Calculations on a single Cu adatom on W(110) with Pb in a quarter of its top layer with r2SCAN+rVV10 (remark: the added element's arrangement is assumed) yield a shortest adatom–W bond length at the saddle point of the hop with the lowest activation energy of 2.38 Å, a height above the topmost atom of the clean surface at the saddle point of the lowest-barrier hop of 1.51 Å, an atoms-in-molecules (AIM) charge at the saddle point of the minimum-barrier hop of -0.12 e and an adatom local spin magnetic moment, magnitude, by Hirshfeld analysis at the saddle of the minimum-barrier hop of 0.00 Bohr magnetons.
With r2SCAN+rVV10, we obtain for a single Co adatom on 1 ML pseudomorphic W/Ru(0001) (remark: functionals disagree on its spin; the added element's arrangement is assumed) a shortest adatom–W bond length at the saddle point of the hop with the lowest activation energy of 2.44 Å, a height above the topmost atom of the clean surface at the saddle point of the lowest-barrier hop of 1.92 Å, an atoms-in-molecules (AIM) charge at the saddle point of the minimum-barrier hop of -0.07 e and an adatom local spin magnetic moment, magnitude, by Hirshfeld analysis at the saddle of the minimum-barrier hop of 2.16 Bohr magnetons.
With r2SCAN+rVV10, we obtain for a Ru monomer on the bare WC(0001) surface with W termination a shortest adatom–W bond length at the saddle point of the hop with the lowest activation energy of 2.41 Å, a height above the topmost atom of the clean surface at the saddle point of the lowest-barrier hop of 1.87 Å, an atoms-in-molecules (AIM) charge at the saddle point of the minimum-barrier hop of -0.61 e and an adatom local spin magnetic moment, magnitude, by Hirshfeld analysis at the saddle of the minimum-barrier hop of 1.01 Bohr magnetons.
With r2SCAN+rVV10, we obtain for W adatom on W(1 ML)/Mo(110), pseudomorphic (remark: the added element's arrangement is assumed) a d_min(adatom–W) at the lowest-energy adsorption site of 2.45 Å, a zad − z_top(clean) at the lowest-energy site of 1.83 Å, a net Bader charge at the lowest-energy adsorption site of -0.20 e and a magnitude of the Hirshfeld atomic spin population N↑ − N↓ of the adatom at the minimum-energy site of 0.00 Bohr magnetons.